DFT results

## Th2SbON (I-4m2, no. 119)
r2SCAN+D4 results
density: 9.74 g/cm³
energy above competing phases: -72 meV/atom
lab value: Th2SbON ((Na0.25Bi0.75)2O2Cl type, I4/mmm): density = 9.76 g/cm³ (oxygen saturated, X-ray density)

## calcium fluorosilicate (R-3, no. 148)
PBE results
density: 2.45 g/cm³
energy above competing phases: -47 meV/atom
cohesive energy: 5.16 eV/atom
lab value: CaSiF6 (phase not stated): density = 2.66 g/cm³ (291 K)

## HfBe2C2 (P-3m1, no. 164)
r2SCAN results
density: 7.96 g/cm³
energy above competing phases: 50 meV/atom
states at Fermi level: 0.051 per eV per atom

## K3AuSe2 (R-3c, no. 167)
r2SCAN+rVV10 results
density: 3.85 g/cm³
cohesive energy: 3.09 eV/atom

## K2Cr5O12 (F-43m, no. 216)
r2SCAN results
density: 2.73 g/cm³
cohesive energy: 4.92 eV/atom

## ScPtP (Pnma, no. 62)
r2SCAN results
density: 9.50 g/cm³
energy above competing phases: -10 meV/atom
cohesive energy: 5.72 eV/atom
states at Fermi level: 0.05 per eV per atom

## silver(I) tungstate (Fd-3m, no. 227)
PBEsol results
density: 7.73 g/cm³
lab value: Ag2WO4 (high-temperature, Pnn2): density = 7.88 g/cm³

## Zr2TiNi9 (R-3m, no. 166)
PBEsol results
density: 8.62 g/cm³
states at Fermi level: 0.34 per eV per atom

## CoPO4·H2O (C2/c, no. 15)
r2SCAN+U results
density: 3.33 g/cm³

## Co7Be3B8 (P6/mmm, no. 191)
r2SCAN results
density: 6.40 g/cm³
energy above competing phases: 49 meV/atom
cohesive energy: 5.44 eV/atom
states at Fermi level: 0.27 per eV per atom

## LaOF (P4/nmm)
r2SCAN results
density: 6.77 g/cm³
energy above competing phases: 113 meV/atom
cohesive energy: 6.60 eV/atom
lab value: LaOF (CaF2 type, Fm-3m): density = 6 g/cm³ (X-ray density from lattice constants, X-ray diffraction)

## LuTiGe (I4/mmm, no. 139)
r2SCAN results
density: 8.18 g/cm³
energy above competing phases: 12 meV/atom
cohesive energy: 5.07 eV/atom
states at Fermi level: 0.43 per eV per atom

## UPtAsH (P3m1, no. 156)
r2SCAN results
density: 13.05 g/cm³
cohesive energy: 4.89 eV/atom
states at Fermi level: 0.348 per eV per atom

## CeMoC2 (Pnma, no. 62)
r2SCAN results
density: 7.99 g/cm³
energy above competing phases: -6 meV/atom
cohesive energy: 6.54 eV/atom
states at Fermi level: 0.40 per eV per atom

## C3S2Cl4 (P-1, no. 2)
r2SCAN+D4 results
density: 2.05 g/cm³
energy above competing phases: 141 meV/atom

## Cd2AsCl2 (P2_1/c, no. 14)
r2SCAN+rVV10 results
density: 4.83 g/cm³
energy above competing phases: 3 meV/atom
cohesive energy: 2.58 eV/atom

## Gd2Re2Si2C (C2/m)
r2SCAN results
density: 10.31 g/cm³
energy above competing phases: -41 meV/atom
cohesive energy: 6.38 eV/atom
states at Fermi level: 0.49 per eV per atom

## potassium ozonide (I4/mcm, no. 140)
r2SCAN+rVV10 results
density: 2.28 g/cm³
energy above competing phases: 44 meV/atom
cohesive energy: 3.09 eV/atom

## PrCo9Si2 (I4_1/amd, no. 141)
r2SCAN results
density: 8.02 g/cm³
energy above competing phases: 101 meV/atom
states at Fermi level: 0.71 per eV per atom

## BaTa2WSe6 (P6_322, no. 182)
r2SCAN+rVV10 results
density: 7.64 g/cm³
energy above competing phases: 9 meV/atom
cohesive energy: 5.49 eV/atom

## CaBiF7 (P2_1/m, no. 11)
r2SCAN results
density: 4.79 g/cm³
cohesive energy: 3.92 eV/atom

## SrCa3Se4 (P3m1, no. 156)
PBE results
density: 3.79 g/cm³
energy above competing phases: 84 meV/atom
cohesive energy: 4.19 eV/atom

## HgF2 (P-6m2)
r2SCAN results
density: 8.40 g/cm³
energy above competing phases: 140 meV/atom
cohesive energy: 2.21 eV/atom
lab value: HgF2 (Fm-3m): cohesive energy = 2.25 eV per atom (heats of formation)

## CuHgTeBr (Pmma, no. 51)
r2SCAN+rVV10 results
density: 6.86 g/cm³
energy above competing phases: 30 meV/atom
cohesive energy: 2.49 eV/atom